{"compound": "CsCl-type PdSc", "method": "anisotropic Eliashberg theory in PBEsol", "superconducting temperature by anisotropic Eliashberg theory [K]": 0.3}
{"compound": "monoclinic LiC₂H", "space_group": "P2₁/m, No. 11", "method": "r2SCAN+rVV10", "remark": "without LO-TO splitting", "highest zone-center phonon [cm-1]": 3389}
{"compound": "cubic magnesium rhodium hydride Mg₂RhH₇", "space_group": "Fm-3m, No. 225", "method": "r2SCAN", "volume [Å³/atom]": 7}
{"compound": "trigonal rubidium silver chromium oxide RbAgCrO₄", "space_group": "P-3m1, No. 164", "method": "r2SCAN+rVV10", "magnetic moment [μB/atom]": 0.0}
{"compound": "rhombohedral Sn₄AsSe₃", "space_group": "R-3m, No. 166", "method": "r2SCAN", "volume [Å³/atom]": 26}
{"compound": "rhombohedral Rb₃AsSe₄", "space_group": "R3c, No. 161", "system": "temperature: 300", "method": "Boltzmann equation in r2SCAN", "mean lattice thermal conductivity at 300 K by the Boltzmann equation in r2SCAN [W/(m K)]": 0.26, "lattice thermal conductivity in its worst direction at 300 K by the Boltzmann equation in r2SCAN [W/(m K)]": 0.24, "ratio of the best direction's lattice thermal conductivity to the worst's at 300 K by the Boltzmann equation in r2SCAN": 1.14}
{"compound": "Zn2PoO3Cl2", "space_group": "P21/m", "method": "r2SCAN+rVV10", "remark": "without LO-TO splitting", "highest zone-center phonon [cm-1]": 705}
{"compound": "rhombohedral ZnCdGe₂O₆", "space_group": "R3, No. 146", "method": "r2SCAN", "magnetic moment [μB/atom]": 0.0}